Computed values

r2SCAN+rVV10 predicts that MnZrSe4 [C2/m] has a one-dimensional rms displacement of Mn atoms at 0 K of 0.045 Å, a one-dimensional rms displacement of Zr atoms at 0 K of 0.045 Å and a one-dimensional rms displacement of Se atoms at 0 K of 0.044 Å.